Simulation summary

When a Zn atom (bonded to 3 O; 1.56 Å from the defect) at an O vacancy (charge 0; the missing O was bonded to 1 In and 2 Zn; nearest metals Zn at 1.6 Å, In at 1.8 Å, Zn at 2.1 Å, Zn at 3.8 Å and In at 4.0 Å) in low-density a-InGaZnO4 model with ρ = 5.24 g·cm⁻³ is calculated with r²SCAN (remark: such values missed their lab check; a learned potential made the glass), the ⁶⁷Zn NMR quadrupolar coupling parameter C_Q is 26.0 MHz and the asymmetry parameter of the nuclear quadrupole interaction is 0.51.